Computed values

Within DFT (PBEsol), KLi₂Sb (Fm3̄m, cubic) is found to have a static permittivity of 16.8.